DFT-PBEsol run on CrRh5 [Cmmm] finished: volume = 13.2 Å^3/atom